## m-HfO2, defect pair of aluminum on the hafnium site and aluminum on the hafnium site, charge -1, spin 1/2, about C1 symmetry, nucleus: O with 1 Al at 1.92 Å and 1 Hf at 2.18 Å, with the most spin
HSE06 results
remark: this charge is never the stable one
spin-up minus spin-down p occupation in the atom's PAW sphere: 0.619 electrons